formula, symmetry, functional, remark, bulk modulus K [GPa]
CuInGaTe4, P222, SevenNet-0 (machine-learned potential), doubtful: it relaxed to a cell whose proportions differ from the given one's by over 8%, 29
Au2HfSe3, C2/m, PET-OMat-S (machine-learned potential), -, 25
HfZn7, Fm-3m, PET-OMAD-S (machine-learned potential), -, 99
GeGaSbSe, P3m1, BLYP+D3, doubtful: it relaxed to a cell whose proportions differ from the given one's by over 8%, 33
NpRu2Si2, I4/mmm, DFT (PBEsol), -, 174
ordered Ba0.5Sr0.5Ca2PBi, I4mm, DFT (PBEsol), -, 29
Ca3Bi3As2PS3, Cm, PET-MAD-S 1.6 (machine-learned potential), -, 49
ordered AlAs0.5Sb0.5, R3m, DFT (LDA), -, 63
Ba2Zn7Sn, P-4m2, PET-OMat-S (machine-learned potential), -, 39
SrTiN2O8, C2/c, SevenNet-0+D3(BJ) (machine-learned potential), -, 78
VRe, Imma, DFT (PBEsol), -, 304
Ta5Mn4Ni, P4/mmm, DFT (r2SCAN), -, 247